Calculated properties

compound; case; method; remark; calculated first moment of the majority-spin Re d-derived in-gap band, measured from the VBM [eV]; calculated bottom of the majority-spin Re d level in the gap, above the valence band edge [eV]; calculated E_top(Re d, majority spin, in gap) − E_VBM [eV]; filling of the majority-spin Re d level in the gap [%]; localisation on the Re atom of the majority-spin in-gap Re d band [%]
2H-WSe2:Re (P63/mmc, [Re] = 5.0×10²⁰ cm⁻³, 3.12% of W sites); bulk layered material, dopants in the neutral charge state, periodically repeated, pristine-host r2SCAN+rVV10 cell, C2v (mm2) point symmetry at the dopant site, without SOC; LAK on r2SCAN+rVV10 geometries; "not checked against measurements; another form is close in energy, and other methods may prefer it"; 0.74; 0.68; 0.80; 100; 30